a mean-field microkinetic model on rev-vdW-DF2 (worse than guessing on published processes) gives thermal ALD of PtSi on Si-terminated PtSi(011) (axes b < a < c) from Pt(CH3)2(cod), then SiH3N(CH3)2 (doses: 10 Pa for 2 s then 100 Pa for 10 s, with 5 s purges, cod: 1,5-cyclooctadiene) (remark: this model missed its lab check; growth from the precursor alone may be false; the model has no sink for the precursor's carbon, so any that stays limits growth; saturation is unsure, as dense layers rebuild the surface; no growth of PtSi, with solid C favoured; that may be false, as this functional puts deposition too far uphill) a net Pt growth per cycle (200 °C) of 0.00 atoms/nm², a net Si growth per cycle (200 °C) of 0.00 atoms/nm², a net Pt growth per cycle (300 °C) of 0.00 atoms/nm², a net Si growth per cycle (300 °C) of 0.00 atoms/nm², a net Pt growth per cycle (400 °C) of 0.00 atoms/nm² and a net Si growth per cycle (400 °C) of 0.00 atoms/nm².